First-principles data

InTe, neutral tellurium-site vacancy (V_Te) in a sheet, 36-atom cell, In-rich by r2SCAN meta-GGA => formation energy E_f 1.58 eV